DFT results

According to r²SCAN, Hf on Zr's site next to N on O's site in monoclinic ZrO2 (P21/c) (charge -1, on the O site with 4 Zr at 2.15 to 2.27 Å) (remark: such values missed their lab check) has an initial-state O 1s binding-energy shift from the perfect crystal (mean over 2 atoms 2.2 Å from the defect's centre) of -0.21 eV, an initial-state O 1s binding-energy shift from the perfect crystal (one atom 2.3 Å from the defect's centre) of -0.20 eV, an initial-state O 1s binding-energy shift from the perfect crystal (one atom 2.4 Å from the defect's centre) of -0.21 eV, an initial-state O 1s binding-energy shift from the perfect crystal (one atom 3.0 Å from the defect's centre, the lower in value of 2 sorts there) of -0.29 eV, an initial-state O 1s binding-energy shift from the perfect crystal (one atom 3.0 Å from the defect's centre, the higher in value of 2 sorts there) of -0.19 eV and an initial-state O 1s binding-energy shift from the perfect crystal (one atom 3.2 Å from the defect's centre, the lower in value of 2 sorts there) of -0.31 eV.